Simulation summary

- Rb2Pt(IO3)6 (space group R-3): r2SCAN average Bader charge of Rb 0.90 e, average Bader charge of Pt 1.72 e, average Bader charge of I 2.68 e, average Bader charge of O -1.09 e
- LiPbPuBr$_6$ (space group P-31c, No. 163): r2SCAN+U average Bader charge of Li 0.92 e, average Bader charge of Pb 1.26 e, average Bader charge of Pu 1.96 e, average Bader charge of Br -0.69 e
- Sr2Ca2Ni3C5 (space group C2/m): r2SCAN average Bader charge of Sr 1.43 e, average Bader charge of Ca 1.43 e, average Bader charge of Ni -0.21 e, average Bader charge of C -1.02 e
- Mg$_6$ZnGa (space group I4/mmm, No. 139): r2SCAN average Bader charge of Mg 0.62 e, average Bader charge of Zn -1.63 e, average Bader charge of Ga -2.09 e
- Sr$_2$ZnNpS$_5$ (space group Cmc2$_1$, No. 36): r2SCAN average Bader charge of Sr 1.56 e, average Bader charge of Zn 0.90 e, average Bader charge of Np 2.02 e, average Bader charge of S -1.21 e
- HoCuAl (space group P-62m, No. 189): r2SCAN average Bader charge of Ho 1.45 e, average Bader charge of Cu -1.80 e, average Bader charge of Al 0.35 e
- MgCoIrGa (space group F-43m): r2SCAN average Bader charge of Mg 1.61 e, average Bader charge of Co -0.20 e, average Bader charge of Ir -1.81 e, average Bader charge of Ga 0.41 e
- MgTiCoNi (space group F-43m, No. 216): r2SCAN average Bader charge of Mg 1.57 e, average Bader charge of Ti 1.29 e, average Bader charge of Co -1.31 e, average Bader charge of Ni -1.55 e